Simulation summary

According to ωB97M-V//r2SCAN+rVV10, (cyclopentadienyl)tris(dimethylamido)zirconium adsorbed on a full inhibitor layer of (dimethylamino)trimethylsilane (bound by SiMe3(NMe2) + H* → SiC3H9* + C2H7N; 2.5 per nm²), less one molecule per cell, on a-HfO2 with a surface OH coverage of 6.7 per nm² (1.19 nm² of surface per supercell) (remark: not checked against measurements; one patch of a glass that a learned potential made) has a molecular E_ads, negative for exothermic adsorption of -1.29 eV.
At the rev-vdW-DF2//r2SCAN+rVV10 level, bis(diethylamino)silane adsorbed on a full inhibitor layer of aniline (bound by aniline → C6H6N* + ½ H2; 2.7 per nm²) on clean (110) surface of tungsten (1.48 nm² of surface per supercell) (remark: not checked against measurements) shows a molecular E_ads, negative for exothermic adsorption of -0.76 eV.
According to r2SCAN+rVV10, MoO2Cl2 adsorbed on a full inhibitor layer of (dimethylamino)trimethylsilane (bound by SiMe3(NMe2) → SiC5H14N* + ½ H2; 1.9 per nm²) on clean (111) surface of iridium (1.59 nm² of surface per supercell) (remark: not checked against measurements) has a molecular E_ads, negative for exothermic adsorption of -1.01 eV.
At the optB88-vdW//r2SCAN+rVV10 level, TiBr4 adsorbed on a full inhibitor layer of aniline (bound by aniline → C6H6N* + ½ H2; 1.9 per nm²) on clean (0001) surface of ruthenium (1.57 nm² of surface per supercell) (remark: not checked against measurements) shows a molecular E_ads, negative for exothermic adsorption of -1.42 eV.